Calculated properties

Calculations on a neutral Ge vacancy (site 4 of 5) in Ge7Si (Cmm2) (32-atom cell, Ge-rich) with SevenNet-l3i5 (machine-learned potential) yield a defect formation energy of 1.57 eV.
Calculations on a neutral Mg vacancy defect (site 3 of 4) in Mg4CdSe5 (Cm) (30-atom supercell, referenced to the pure elements) with DFT-PBE yield a defect formation energy of 5.08 eV.
Calculations on a neutral O vacancy defect (site 4 of 4) in AgInPt3O8 (R3m) (26-atom supercell, referenced to the pure elements) with DFT (LDA) (remark: doubtful: it includes the strain energy of another functional's geometry) yield a defect formation energy of 2.57 eV.
Calculations on neutral Si on the Ge site in Hf2V2GeSi (P4mm) (24-atom supercell, referenced to the pure elements) with r2SCAN+SOC (remark: doubtful: it includes the strain energy of another functional's geometry) yield a defect formation energy of -0.29 eV.
With DFT (LDA), we obtain for a neutral S vacancy defect in CdZn2STe2 (Cm) (36-atom supercell, referenced to the pure elements) (remark: doubtful: it includes the strain energy of another functional's geometry) a defect formation energy of 3.61 eV.
Calculations on a neutral Zn-on-Li antisite in LiZn3 (P63/mmc) (24-atom cell, Zn-rich) with MACE-MPA-0 (machine-learned potential) yield a defect formation energy of -0.07 eV.
Calculations on neutral C on the Si site (site 4 of 4) in SnSi4C5 (R3m) (30-atom supercell, referenced to the pure elements) with DFT-PBEsol yield a defect formation energy of 4.07 eV.
Calculations on a neutral F interstitial in InGaAl2N4 (P-42m) (32-atom supercell, referenced to the pure elements) with revPBE (remark: doubtful: it includes the strain energy of another functional's geometry) yield a defect formation energy of 1.11 eV.